DFT results

MnFe2Pt2Ni5 in P4mm, -3.6% uniaxial strain along [001] by revTPSS => net magnetic moment μ 1.3 μB per atom
CdCr2Te4 in No. 227 by DFT-r2SCAN => net magnetic moment μ 0.9 μB per atom
Mn3Co4Ga in No. 123 by DFT-r2SCAN => net magnetic moment μ 1.5 μB per atom
Mn2CrGeS6 in R3, +3% uniaxial strain along [0001] by optB88-vdW => net magnetic moment μ 0.6 μB per atom